Relaxed structures from a DFT study of Mg on Ti's site next to Y on Ti's site in TiO2 (I41/amd)

They can include metastable forms and reference structures, such as a clean host or a free molecule. Learned potentials proposed many of the starting structures, and made any amorphous part.

A periodic cell (MgO108Ti52Y, charge -1), relaxed in HSE06:
162
Lattice="-3.7593 7.5187 9.5863 -7.5187 3.7593 -9.5863 -13.1577 -1.8797 4.7931" pbc="T T T"
Ti -9.39 3.732 -7.202
O -7.519 3.739 -6.793
O -11.281 3.798 -6.843
O -9.394 3.805 -5.259
O -13.158 3.808 -5.232
Ti -11.281 3.858 -4.858
Ti -15.031 3.75 -4.789
Ti -7.514 3.755 -4.791
O -11.272 1.932 -4.673
O -18.788 1.875 -4.38
O -15.018 1.88 -4.362
O -7.556 1.881 -4.364
O -7.526 5.64 -4.375
O -11.266 5.709 -4.44
O -3.824 1.879 -4.348
O -11.264 3.839 -2.936
O -18.794 3.756 -2.822
O -15.045 3.754 -2.811
O -7.505 3.76 -2.818
O -11.267 7.527 -2.832
Y -11.281 1.72 -2.497
Ti -18.809 1.874 -2.4
Ti -15.09 1.872 -2.362
Ti -7.478 1.875 -2.368
Ti -3.762 1.876 -2.388
Ti -15.035 5.633 -2.409
Ti -11.259 5.642 -2.426
Ti -7.508 5.637 -2.396
O -16.95 1.878 -1.951
O -5.619 1.887 -1.958
O -16.92 5.628 -1.992
O -13.152 5.629 -1.999
O -9.384 5.641 -1.981
O -13.299 1.818 -1.857
O -9.264 1.815 -1.858
O -3.741 1.849 -0.419
O -18.833 1.881 -0.42
O -18.804 5.634 -0.434
O -15.036 5.627 -0.429
O -11.267 5.6 -0.448
O -7.508 5.633 -0.413
O -11.266 9.389 -0.422
O -15.114 1.884 -0.342
O -7.452 1.919 -0.347
O -11.28 1.844 -0.236
Ti -1.888 1.752 -0.048
Ti -16.926 1.877 0.038
Ti -5.642 1.903 0.032
Ti -20.661 5.637 0.002
Ti -16.917 5.628 -0.028
Ti -13.148 5.604 -0.036
Ti -9.391 5.635 0
Ti -13.165 9.351 -0.041
Ti -9.397 9.398 0
Ti -13.159 1.874 0.052
Ti -9.404 1.887 0.056
O -5.6 0.013 0.418
O -1.868 -0.048 0.383
O -16.957 3.765 0.426
O -13.179 3.752 0.424
O -9.387 3.762 0.441
O -5.568 3.789 0.433
O -16.952 7.514 0.36
O -13.105 7.492 0.35
O -9.381 7.51 0.408
O -13.204 0.006 0.463
O -9.338 0.008 0.464
O -1.868 1.853 1.931
O -16.947 5.642 1.949
O -13.118 5.633 1.944
O -13.142 9.385 1.943
O -16.914 1.89 2.009
O -13.19 1.892 2.041
O -9.372 1.891 2.038
O -5.674 1.897 1.991
O -20.687 5.627 1.965
O -9.394 5.639 1.975
O -5.663 5.656 1.986
O -16.948 9.405 1.957
O -9.383 9.397 1.965
Ti -17.019 7.518 2.301
Ti -13.042 7.499 2.317
Ti -13.143 -0.008 2.419
Ti -9.384 -0.007 2.415
Ti -5.642 0.004 2.374
Ti -16.911 3.78 2.394
Ti -13.172 3.766 2.409
Ti -9.405 3.759 2.419
Ti -5.646 3.782 2.397
Ti -20.709 7.526 2.376
Ti -9.342 7.512 2.387
O -15.042 7.507 2.585
O -15.035 -0.037 2.8
O -11.267 0.019 2.821
O -7.518 -0.015 2.826
O -18.788 3.772 2.834
O -15.044 3.798 2.796
O -11.289 3.765 2.836
O -7.526 3.778 2.83
O -3.767 3.751 2.804
O -22.557 7.504 2.815
O -18.838 7.495 2.773
O -11.235 7.517 2.764
O -7.524 7.515 2.84
O -13.132 7.553 4.244
O -16.949 7.574 4.251
O -13.146 -0.04 4.378
O -9.391 0 4.398
O -16.889 3.816 4.388
O -13.191 3.808 4.39
O -9.41 3.769 4.394
O -5.646 3.797 4.377
O -20.671 7.519 4.371
O -9.421 7.52 4.37
Ti -15.043 7.701 4.404
Ti -11.275 0 4.796
Ti -15.043 3.518 4.801
Ti -18.785 3.79 4.807
Ti -11.292 3.785 4.805
Ti -7.527 3.766 4.8
Ti -3.777 3.807 4.78
Ti -18.807 7.52 4.783
Ti -11.265 7.523 4.784
Ti -7.514 7.521 4.814
O -15.032 1.788 5.09
O -11.307 1.885 5.206
O -7.517 1.881 5.211
O -11.321 5.649 5.208
O -7.547 5.636 5.22
O -18.759 5.656 5.215
O -3.775 5.659 5.22
O -15.05 6.044 5.368
O -15.038 7.13 6.334
O -15.038 3.624 6.652
O -11.273 3.76 6.772
O -7.519 3.752 6.773
O -18.839 7.522 6.758
O -11.244 7.52 6.755
O -7.521 7.512 6.789
Ti -15.034 1.828 7.209
Ti -11.285 1.881 7.172
Ti -11.334 5.648 7.22
Ti -7.549 5.635 7.193
Ti -3.766 5.646 7.195
Ti -18.75 5.655 7.234
Mg -15.043 5.409 7.361
O -13.154 1.85 7.594
O -9.39 5.639 7.608
O -5.637 5.624 7.595
O -16.98 5.629 7.698
O -13.104 5.623 7.687
O -15.031 1.913 9.132
O -7.507 5.613 9.165
O -18.841 5.666 9.222
O -11.245 5.672 9.198
O -15.036 5.666 9.349
Ti -16.896 5.661 9.61
Ti -13.183 5.658 9.602
Ti -9.411 5.662 9.567
O -13.141 3.757 10.007
O -16.914 5.638 11.617
O -13.158 5.636 11.608

A periodic cell (MgO108Ti52Y, charge -3), relaxed in HSE06:
162
Lattice="-3.7593 7.5187 9.5863 -7.5187 3.7593 -9.5863 -13.1577 -1.8797 4.7931" pbc="T T T"
Ti -9.412 3.747 -7.188
O -11.282 3.79 -6.755
O -7.516 3.77 -6.773
O -13.161 3.721 -5.209
O -9.393 3.729 -5.207
Ti -15.031 3.756 -4.784
Ti -7.522 3.762 -4.797
Ti -11.278 3.71 -4.741
O -11.275 1.828 -4.362
O -18.764 1.881 -4.366
O -15.022 1.877 -4.359
O -7.516 1.876 -4.377
O -3.771 1.89 -4.37
O -7.498 5.63 -4.376
O -11.284 5.467 -4.241
O -18.756 3.755 -2.824
O -15.036 3.754 -2.812
O -7.519 3.75 -2.817
O -11.28 3.64 -2.748
O -11.28 7.422 -2.555
Ti -18.791 1.868 -2.401
Ti -15.033 1.877 -2.388
Ti -11.283 1.871 -2.366
Ti -7.524 1.869 -2.403
Ti -3.759 1.878 -2.397
Ti -15.031 5.646 -2.396
Ti -7.529 5.641 -2.397
Ti -11.283 5.689 -2.319
O -13.176 1.834 -1.961
O -9.388 1.821 -1.97
O -16.917 1.879 -1.968
O -5.644 1.868 -1.987
O -16.884 5.64 -1.973
O -13.182 5.578 -1.929
O -9.375 5.575 -1.944
O -18.798 1.88 -0.418
O -15.054 1.912 -0.409
O -11.274 1.892 -0.398
O -7.519 1.862 -0.427
O -3.773 1.877 -0.416
O -18.77 5.636 -0.447
O -15.048 5.673 -0.393
O -7.509 5.678 -0.413
O -11.274 5.612 -0.331
O -11.278 9.436 -0.252
Ti -16.924 1.885 0.005
Ti -13.17 1.885 0.018
Ti -9.4 1.862 0
Ti -5.648 1.87 -0.011
Ti -1.879 1.868 -0.01
Ti -20.623 5.646 -0.033
Ti -16.903 5.65 0.002
Ti -13.162 5.644 0.026
Ti -9.401 5.643 0.015
Ti -13.122 9.399 -0.014
Ti -9.443 9.397 -0.017
O -9.378 -0.006 0.421
O -5.646 -0.008 0.419
O -1.929 0 0.425
O -13.166 0.085 0.424
O -16.925 3.766 0.424
O -13.184 3.789 0.427
O -9.37 3.752 0.403
O -5.684 3.757 0.359
O -16.952 7.518 0.431
O -13.164 7.529 0.434
O -9.381 7.522 0.425
O -16.935 1.887 1.98
O -13.168 1.938 1.987
O -9.423 1.868 1.966
O -5.67 1.87 1.952
O -1.847 1.873 1.959
O -20.684 5.631 1.955
O -16.922 5.642 1.985
O -9.43 5.647 1.976
O -5.671 5.643 1.958
O -13.171 5.662 1.998
O -16.917 9.403 1.99
O -13.183 9.411 2.014
O -9.377 9.401 2.01
Ti -5.63 3.755 2.332
Ti -13.152 0.001 2.415
Ti -9.394 -0.007 2.397
Ti -5.632 -0.007 2.401
Ti -16.923 3.763 2.398
Ti -13.158 3.764 2.397
Ti -9.394 3.758 2.359
Ti -20.717 7.515 2.421
Ti -16.935 7.521 2.41
Ti -13.169 7.532 2.401
Ti -9.39 7.531 2.395
O -3.76 3.753 2.581
O -7.593 3.765 2.731
O -15.057 0.045 2.827
O -7.515 0.015 2.821
O -11.255 0.05 2.834
O -18.803 3.769 2.809
O -15.054 3.781 2.812
O -11.301 3.779 2.809
O -18.786 7.522 2.826
O -15.041 7.52 2.815
O -11.279 7.538 2.816
O -7.526 7.494 2.814
O -22.487 7.536 2.875
O -5.791 3.735 4.233
O -13.151 -0.023 4.4
O -9.383 -0.028 4.378
O -16.925 3.74 4.372
O -13.163 3.766 4.381
O -9.421 3.758 4.35
O -20.638 7.507 4.406
O -16.909 7.514 4.376
O -13.155 7.508 4.377
O -9.399 7.524 4.375
Ti -11.269 -0.009 4.791
Ti -18.809 3.772 4.789
Ti -15.045 3.765 4.781
Ti -11.289 3.772 4.773
Ti -7.563 3.767 4.761
Y -3.753 3.788 4.838
Ti -18.814 7.517 4.795
Ti -15.046 7.499 4.793
Ti -11.281 7.518 4.78
Ti -7.516 7.514 4.791
O -15.005 1.872 5.151
O -11.258 1.879 5.186
O -7.534 1.872 5.215
O -18.762 5.643 5.211
O -15.047 5.624 5.191
O -11.278 5.644 5.195
O -7.522 5.644 5.208
O -15.02 3.755 6.745
O -11.229 3.77 6.745
O -7.505 3.757 6.75
O -18.818 7.515 6.782
O -15.036 7.471 6.766
O -11.273 7.512 6.761
O -7.521 7.527 6.768
Ti -15.022 1.873 7.121
Ti -11.264 1.879 7.147
Ti -18.777 5.645 7.199
Ti -15.041 5.639 7.198
Ti -11.262 5.633 7.189
Ti -7.479 5.636 7.214
Mg -3.761 5.712 7.262
O -13.074 1.895 7.511
O -16.923 5.62 7.594
O -13.149 5.605 7.597
O -9.407 5.646 7.617
O -5.71 5.667 7.671
O -14.875 1.852 9.023
O -15.02 5.701 9.15
O -11.288 5.643 9.158
O -7.559 5.614 9.201
O -18.816 5.707 9.156
Ti -13.155 5.626 9.577
Ti -9.388 5.637 9.581
Ti -16.916 5.657 9.629
O -13.152 3.759 10.001
O -16.923 3.961 10.047
O -13.154 5.641 11.561
O -16.908 5.794 11.6

A periodic cell (MgO108Ti52Y, charge -1), relaxed in DD-r2SCAN (16.6% exact exchange):
162
Lattice="-3.7584 7.5168 9.5413 -7.5168 3.7584 -9.5413 -13.1544 -1.8792 4.7706" pbc="T T T"
Ti -9.39 3.736 -7.164
O -7.518 3.743 -6.76
O -11.278 3.803 -6.81
O -13.154 3.807 -5.194
O -9.393 3.805 -5.22
Ti -15.027 3.753 -4.76
Ti -7.515 3.758 -4.762
Ti -11.278 3.852 -4.825
O -11.269 1.925 -4.657
O -18.785 1.882 -4.36
O -7.525 5.643 -4.354
O -11.265 5.705 -4.415
O -15.014 1.884 -4.344
O -7.555 1.885 -4.345
O -3.821 1.885 -4.327
O -11.261 3.828 -2.907
O -18.791 3.761 -2.795
O -15.043 3.758 -2.785
O -7.504 3.763 -2.791
O -11.267 7.527 -2.804
Y -11.278 1.702 -2.481
Ti -18.805 1.88 -2.382
Ti -3.76 1.882 -2.368
Ti -15.032 5.637 -2.393
Ti -11.256 5.637 -2.41
Ti -7.506 5.641 -2.378
Ti -15.087 1.877 -2.345
Ti -7.477 1.88 -2.35
O -16.916 5.631 -1.985
O -13.149 5.629 -1.991
O -9.382 5.642 -1.972
O -16.946 1.885 -1.941
O -5.617 1.892 -1.947
O -13.295 1.822 -1.85
O -9.263 1.817 -1.85
O -18.828 1.886 -0.404
O -3.74 1.86 -0.4
O -18.8 5.637 -0.419
O -15.033 5.634 -0.415
O -11.265 5.601 -0.433
O -7.508 5.636 -0.397
O -11.265 9.395 -0.407
O -15.109 1.889 -0.33
O -7.453 1.927 -0.334
O -11.278 1.847 -0.222
Ti -1.886 1.771 -0.035
Ti -16.924 1.882 0.044
Ti -5.639 1.909 0.038
Ti -20.657 5.641 0.009
Ti -16.913 5.631 -0.023
Ti -13.145 5.608 -0.031
Ti -9.39 5.639 0.006
Ti -13.162 9.36 -0.034
Ti -13.158 1.882 0.059
Ti -9.401 1.894 0.062
O -13.1 7.497 0.345
O -5.601 0.019 0.414
O -1.869 -0.037 0.381
O -16.951 3.769 0.423
O -13.179 3.757 0.423
O -9.385 3.767 0.44
O -5.567 3.793 0.432
O -16.951 7.518 0.354
O -9.381 7.514 0.406
O -13.204 0.013 0.463
O -9.333 0.014 0.462
O -1.866 1.86 1.936
O -13.109 5.638 1.946
O -13.142 9.389 1.946
O -16.907 1.896 2.014
O -13.192 1.899 2.046
O -9.368 1.896 2.042
O -5.673 1.901 1.995
O -20.682 5.632 1.971
O -16.949 5.647 1.95
O -9.394 5.644 1.979
O -5.659 5.66 1.992
O -16.941 9.408 1.959
O -9.379 9.401 1.969
Ti -17.018 7.522 2.292
Ti -13.037 7.502 2.306
Ti -13.142 -0.002 2.414
Ti -9.383 -0.001 2.41
Ti -5.641 0.009 2.37
Ti -16.906 3.785 2.392
Ti -13.171 3.771 2.406
Ti -9.404 3.764 2.415
Ti -5.644 3.786 2.394
Ti -20.707 7.53 2.371
Ti -9.338 7.517 2.382
O -15.038 7.504 2.562
O -15.032 -0.028 2.789
O -11.266 0.026 2.808
O -7.515 -0.01 2.812
O -18.784 3.774 2.821
O -15.04 3.815 2.79
O -11.287 3.767 2.823
O -7.524 3.785 2.817
O -3.767 3.753 2.794
O -22.554 7.507 2.8
O -18.835 7.502 2.759
O -11.231 7.526 2.751
O -7.52 7.519 2.826
O -13.13 7.548 4.235
O -16.943 7.569 4.241
O -13.144 -0.028 4.374
O -9.39 0.006 4.39
O -16.887 3.825 4.382
O -13.187 3.817 4.385
O -9.407 3.774 4.387
O -5.644 3.799 4.372
O -20.668 7.523 4.362
O -9.416 7.523 4.362
Ti -15.039 7.692 4.378
Ti -11.272 0.006 4.78
Ti -15.041 3.548 4.798
Ti -18.782 3.794 4.792
Ti -11.288 3.789 4.79
Ti -7.524 3.77 4.784
Ti -3.775 3.808 4.769
Ti -22.551 7.523 4.777
Ti -18.803 7.523 4.766
Ti -11.263 7.526 4.767
Ti -7.512 7.525 4.798
O -15.029 1.808 5.075
O -11.304 1.891 5.182
O -7.515 1.885 5.185
O -7.544 5.641 5.195
O -18.758 5.66 5.191
O -11.315 5.654 5.184
O -3.773 5.662 5.196
O -15.046 6.014 5.327
O -15.036 7.108 6.296
O -15.036 3.635 6.649
O -18.835 7.525 6.739
O -11.24 7.524 6.736
O -11.272 3.765 6.755
O -7.517 3.756 6.755
O -7.519 7.517 6.771
Ti -11.284 1.887 7.146
Ti -15.032 1.835 7.183
Ti -7.548 5.639 7.164
Ti -3.766 5.649 7.166
Ti -18.744 5.659 7.206
Ti -11.333 5.654 7.192
Mg -15.04 5.416 7.336
O -13.153 1.856 7.561
O -13.106 5.631 7.648
O -9.389 5.644 7.571
O -5.637 5.629 7.558
O -16.972 5.637 7.66
O -15.028 1.913 9.108
O -7.507 5.618 9.135
O -18.833 5.669 9.191
O -11.246 5.676 9.167
O -15.033 5.676 9.316
Ti -9.408 5.667 9.526
Ti -16.892 5.667 9.571
Ti -13.179 5.663 9.562
O -13.139 3.762 9.959
O -16.911 5.642 11.576
O -13.157 5.641 11.566

A periodic cell (MgO108Ti52Y, charge -3), relaxed in DD-r2SCAN (16.6% exact exchange):
162
Lattice="-3.7584 7.5168 9.5413 -7.5168 3.7584 -9.5413 -13.1544 -1.8792 4.7706" pbc="T T T"
Ti -9.41 3.747 -7.153
O -11.279 3.791 -6.728
O -7.514 3.767 -6.747
O -13.156 3.721 -5.176
O -9.391 3.729 -5.175
Ti -15.027 3.756 -4.761
Ti -7.519 3.761 -4.774
Ti -11.274 3.712 -4.716
O -18.756 1.881 -4.351
O -7.513 1.876 -4.362
O -3.771 1.89 -4.355
O -7.493 5.629 -4.361
O -11.272 1.83 -4.345
O -15.019 1.877 -4.345
O -11.281 5.47 -4.224
O -7.515 3.75 -2.796
O -18.752 3.755 -2.803
O -15.031 3.753 -2.791
O -11.276 3.644 -2.726
O -11.276 7.425 -2.527
Ti -18.786 1.868 -2.39
Ti -15.029 1.876 -2.376
Ti -11.281 1.87 -2.353
Ti -7.522 1.87 -2.39
Ti -3.757 1.878 -2.385
Ti -15.025 5.645 -2.384
Ti -7.527 5.64 -2.385
Ti -11.28 5.687 -2.305
O -13.171 1.834 -1.957
O -9.386 1.823 -1.966
O -16.912 1.88 -1.965
O -5.642 1.867 -1.984
O -16.879 5.639 -1.97
O -13.177 5.576 -1.926
O -9.372 5.572 -1.94
O -18.793 1.88 -0.409
O -15.049 1.909 -0.399
O -11.271 1.892 -0.387
O -7.517 1.86 -0.417
O -3.771 1.881 -0.406
O -18.764 5.634 -0.438
O -15.043 5.673 -0.384
O -7.507 5.679 -0.403
O -11.271 5.605 -0.32
O -11.275 9.438 -0.247
Ti -16.919 1.885 0.005
Ti -13.166 1.886 0.021
Ti -9.396 1.863 0.002
Ti -5.646 1.871 -0.011
Ti -1.878 1.868 -0.009
Ti -20.617 5.644 -0.032
Ti -16.898 5.649 0.003
Ti -13.158 5.644 0.028
Ti -9.397 5.642 0.017
Ti -13.117 9.398 -0.016
Ti -9.44 9.395 -0.019
O -9.374 -0.005 0.413
O -5.64 -0.007 0.411
O -1.93 0.001 0.417
O -13.162 0.083 0.42
O -16.919 3.766 0.416
O -13.183 3.787 0.42
O -9.365 3.751 0.395
O -5.685 3.757 0.351
O -16.947 7.517 0.423
O -13.157 7.527 0.425
O -9.382 7.52 0.417
O -16.931 1.887 1.978
O -13.164 1.937 1.988
O -9.419 1.869 1.965
O -5.67 1.87 1.95
O -1.844 1.873 1.958
O -20.678 5.63 1.954
O -16.917 5.641 1.983
O -9.427 5.645 1.975
O -5.668 5.643 1.957
O -13.168 5.66 1.996
O -16.912 9.401 1.988
O -13.18 9.409 2.011
O -9.373 9.399 2.007
Ti -5.63 3.755 2.322
Ti -13.148 0.001 2.405
Ti -9.39 -0.007 2.387
Ti -5.628 -0.006 2.391
Ti -16.918 3.763 2.387
Ti -13.155 3.764 2.387
Ti -9.393 3.757 2.35
Ti -20.712 7.513 2.41
Ti -16.931 7.521 2.4
Ti -13.165 7.532 2.39
Ti -9.388 7.53 2.384
O -3.758 3.752 2.563
O -7.588 3.765 2.713
O -15.052 0.045 2.808
O -7.512 0.015 2.802
O -11.252 0.051 2.815
O -18.797 3.769 2.791
O -15.049 3.781 2.794
O -11.297 3.778 2.789
O -18.782 7.521 2.807
O -15.037 7.518 2.796
O -11.276 7.537 2.796
O -7.522 7.492 2.795
O -22.485 7.535 2.853
O -5.788 3.731 4.222
O -9.418 3.758 4.337
O -13.147 -0.023 4.388
O -9.38 -0.027 4.365
O -16.92 3.738 4.36
O -13.159 3.767 4.368
O -20.636 7.504 4.391
O -16.905 7.514 4.364
O -13.152 7.507 4.365
O -9.397 7.523 4.361
Ti -7.56 3.767 4.739
Ti -11.265 -0.009 4.769
Ti -18.803 3.772 4.768
Ti -15.041 3.764 4.76
Ti -11.285 3.771 4.752
Y -3.751 3.792 4.82
Ti -18.808 7.516 4.773
Ti -15.041 7.498 4.772
Ti -11.277 7.516 4.759
Ti -7.513 7.513 4.77
O -14.998 1.873 5.122
O -11.253 1.88 5.156
O -7.533 1.872 5.185
O -18.755 5.642 5.181
O -15.044 5.624 5.163
O -11.274 5.643 5.165
O -7.519 5.643 5.177
O -15.016 3.755 6.722
O -11.225 3.769 6.722
O -7.502 3.757 6.726
O -15.031 7.471 6.743
O -11.27 7.511 6.737
O -7.519 7.526 6.744
O -18.814 7.514 6.757
Ti -15.017 1.873 7.089
Ti -11.258 1.879 7.115
Ti -18.771 5.644 7.167
Ti -15.038 5.638 7.166
Ti -11.259 5.633 7.157
Ti -7.474 5.635 7.18
Mg -3.76 5.71 7.231
O -13.071 1.896 7.472
O -16.917 5.621 7.555
O -13.145 5.604 7.557
O -9.403 5.645 7.575
O -5.703 5.667 7.626
O -14.871 1.849 8.989
O -11.283 5.643 9.123
O -18.81 5.709 9.122
O -15.016 5.701 9.117
O -7.553 5.611 9.163
Ti -13.151 5.626 9.533
Ti -9.384 5.636 9.536
Ti -16.911 5.657 9.588
O -13.146 3.758 9.949
O -16.92 3.961 10.001
O -13.15 5.64 11.515
O -16.903 5.788 11.557

A periodic cell (MgO108Ti52Y, charge -1), relaxed in r2SCAN:
162
Lattice="-3.7774 7.5549 9.5809 -7.5549 3.7774 -9.5809 -13.221 -1.8887 4.7904" pbc="T T T"
Ti -9.437 3.754 -7.192
O -11.335 3.825 -6.843
O -7.556 3.763 -6.792
O -13.221 3.827 -5.212
O -9.44 3.825 -5.239
Ti -15.104 3.773 -4.781
Ti -7.553 3.778 -4.782
Ti -11.335 3.872 -4.846
O -11.325 1.937 -4.679
O -18.879 1.891 -4.382
O -15.092 1.894 -4.365
O -7.593 1.895 -4.366
O -11.321 5.734 -4.437
O -7.562 5.671 -4.376
O -3.842 1.894 -4.348
O -11.318 3.847 -2.915
O -18.886 3.78 -2.804
O -15.119 3.777 -2.794
O -7.544 3.782 -2.799
O -11.324 7.565 -2.813
Y -11.336 1.716 -2.494
Ti -18.899 1.89 -2.393
Ti -15.164 1.887 -2.356
Ti -7.514 1.89 -2.36
Ti -3.779 1.891 -2.378
Ti -15.108 5.665 -2.403
Ti -11.313 5.666 -2.419
Ti -7.543 5.668 -2.387
O -17.031 1.895 -1.951
O -5.646 1.903 -1.958
O -17.001 5.659 -1.997
O -13.215 5.658 -2.003
O -9.43 5.672 -1.984
O -13.361 1.832 -1.861
O -9.313 1.825 -1.861
O -18.923 1.895 -0.403
O -3.759 1.867 -0.398
O -11.321 5.63 -0.431
O -18.894 5.665 -0.417
O -15.109 5.663 -0.412
O -7.546 5.663 -0.395
O -11.322 9.441 -0.405
O -15.184 1.897 -0.328
O -7.492 1.938 -0.332
O -11.336 1.856 -0.222
Ti -1.897 1.775 -0.037
Ti -17.01 1.892 0.045
Ti -5.67 1.92 0.039
Ti -13.212 5.636 -0.03
Ti -20.761 5.669 0.01
Ti -16.998 5.66 -0.023
Ti -9.438 5.668 0.007
Ti -13.229 9.405 -0.034
Ti -13.226 1.891 0.058
Ti -9.451 1.904 0.061
O -13.166 7.535 0.344
O -5.629 0.019 0.412
O -1.877 -0.04 0.379
O -17.036 3.788 0.422
O -13.245 3.775 0.421
O -9.433 3.786 0.438
O -5.593 3.813 0.43
O -17.036 7.557 0.353
O -9.428 7.552 0.404
O -13.271 0.013 0.462
O -9.379 0.014 0.46
O -1.875 1.87 1.945
O -16.992 1.906 2.027
O -5.704 1.912 2.007
O -20.786 5.66 1.982
O -17.036 5.675 1.962
O -13.173 5.666 1.958
O -9.443 5.673 1.991
O -5.689 5.689 2.003
O -13.211 9.437 1.958
O -9.426 9.448 1.98
O -17.025 9.457 1.972
O -13.261 1.908 2.058
O -9.415 1.906 2.054
Ti -13.102 7.54 2.318
Ti -17.104 7.56 2.302
Ti -13.208 -0.001 2.424
Ti -9.43 -0.001 2.419
Ti -5.668 0.009 2.379
Ti -16.99 3.804 2.403
Ti -13.238 3.789 2.417
Ti -9.451 3.782 2.425
Ti -5.673 3.805 2.404
Ti -20.813 7.568 2.38
Ti -9.383 7.554 2.392
O -15.114 7.539 2.57
O -15.109 -0.029 2.796
O -11.323 0.028 2.815
O -7.553 -0.01 2.82
O -18.879 3.793 2.83
O -15.117 3.838 2.798
O -11.344 3.784 2.831
O -7.562 3.805 2.825
O -3.785 3.772 2.802
O -22.669 7.545 2.807
O -18.93 7.541 2.766
O -11.288 7.566 2.759
O -7.557 7.556 2.835
O -17.03 7.61 4.263
O -13.196 7.586 4.257
O -13.211 -0.03 4.395
O -9.437 0.007 4.411
O -16.972 3.847 4.403
O -13.254 3.839 4.407
O -9.455 3.793 4.409
O -5.673 3.817 4.393
O -20.772 7.56 4.382
O -9.463 7.561 4.383
Ti -15.115 7.73 4.396
Ti -11.33 0.007 4.799
Ti -15.117 3.561 4.818
Ti -18.877 3.813 4.811
Ti -11.346 3.809 4.81
Ti -7.563 3.789 4.804
Ti -3.795 3.828 4.789
Ti -22.665 7.561 4.797
Ti -18.898 7.561 4.784
Ti -11.32 7.565 4.787
Ti -7.551 7.563 4.819
O -15.105 1.814 5.089
O -11.362 1.901 5.199
O -7.553 1.895 5.204
O -18.853 5.689 5.209
O -11.371 5.683 5.203
O -7.582 5.67 5.214
O -3.792 5.691 5.214
O -15.128 6.046 5.352
O -15.109 7.153 6.336
O -15.112 3.654 6.678
O -11.328 3.785 6.786
O -7.555 3.775 6.786
O -18.931 7.563 6.77
O -11.296 7.562 6.767
O -7.558 7.555 6.803
Ti -15.108 1.843 7.215
Ti -11.34 1.896 7.175
Ti -18.838 5.688 7.235
Ti -11.391 5.682 7.222
Ti -7.587 5.667 7.194
Ti -3.786 5.678 7.196
Mg -15.116 5.444 7.366
O -13.219 1.865 7.588
O -9.437 5.671 7.6
O -5.666 5.657 7.586
O -17.056 5.663 7.689
O -13.173 5.657 7.677
O -15.104 1.922 9.148
O -7.545 5.645 9.177
O -18.928 5.699 9.233
O -11.304 5.705 9.208
O -15.109 5.704 9.356
Ti -16.979 5.696 9.612
Ti -13.245 5.692 9.602
Ti -9.456 5.696 9.566
O -13.205 3.781 9.997
O -16.997 5.67 11.628
O -13.225 5.67 11.618
